Crystal; System; Functional; Remark; Result
hydrogenated silicon nitride glass (SiN:H, H atomic fraction 20%) represented by Si44N62H26; reaction Si-H + NH3 → Si-NH2 + H2 of one molecule with one Si-H bond, at one 1.46 Å bond picked as typical, with the attacked Si bonded to 1 H and 3 N, and the leaving H to 1 Si; r2SCAN+rVV10; the glass is a bond-switching model; "calculated electronic gap of the cell at k = 0 before the gas molecule enters 3.54 eV; calculated Γ-point electronic gap of the cell in the initial state (molecule in place, not yet reacted) 3.53 eV; calculated zone-centre energy gap of the cell at the reaction's saddle point 3.48 eV; calculated zone-center band gap of the reacted supercell 3.51 eV"
trigonally bonded (sp²) a-BN; reaction B-N + H2 → B-H + H-N of one molecule with one B-N bond, at one 1.45 Å bond picked as typical, with the attacked B bonded to 3 N, and the leaving N to 3 B at angles of 116° and 130° to the bond; PBE0-D3(BJ) on r2SCAN+rVV10 geometries; the glass is a bond-switching model; "calculated electronic gap of the cell at k = 0 before the gas molecule enters 4.03 eV; calculated Γ-point electronic gap of the cell in the initial state (molecule in place, not yet reacted) 4.15 eV"